Computed values

compound & space group & method & result \\
\hline
YMgInGa & Pmmm, orthorhombic & r2SCAN meta-GGA & CIELAB lightness L* 86; a* value -1; b* coordinate in CIELAB colour space 2; chroma (C*$_{ab}$) 2 \\
Hf$_3$Pt$_4$Sb$_4$ & I-42m, tetragonal & r2SCAN meta-GGA & average Bader volume per Hf atom 14.2 Å^3; average Bader volume per Pt atom 26.2 Å^3; average Bader volume per Sb atom 26.2 Å^3 \\
RbGd$_2$Ag$_3$Te$_5$ & Cmcm, orthorhombic & r²SCAN+rVV10 & ⟨μ$_{spin}$(Gd)⟩ including induced moments 7 μB \\
Sc$_4$BSe$_3$ & Cmmm, orthorhombic & r2SCAN meta-GGA & average imaginary part of the interband relative permittivity (800–2500 nm) 7.1 \\
Sc$_3$TiC$_2$Se$_2$ & P3m1, trigonal & r2SCAN meta-GGA & 11 component of the elastic stiffness tensor in Voigt notation 258 GPa; 12 component of the elastic stiffness tensor in Voigt notation 70.8 GPa; 13 component of the elastic stiffness tensor in Voigt notation 70.6 GPa; 33 component of the elastic stiffness tensor in Voigt notation 270 GPa; 44 component of the elastic stiffness tensor in Voigt notation 99.9 GPa; 14 component of the elastic stiffness tensor in Voigt notation 3.5 GPa \\
Ac$_6$UO$_{12}$ & R-3, rhombohedral & r²SCAN shifted to the HSE06 gap & long-wavelength refractive index 1.95; high-frequency relative permittivity 3.80; n at 589 nm 1.99; optical birefringence (λ → ∞) 0.033; Δn(589 nm) 0.035; constringence 37 \\
K3NaCo2Cl8 & P-3m1 & HSE06 hybrid DFT & calculated band gap 4.54 eV \\
TiPt$_6$Al & P4/mmm, tetragonal & r2SCAN meta-GGA & CIELAB lightness L* 83; a* value -1; b* coordinate in CIELAB colour space -4; chroma (C*$_{ab}$) 4 \\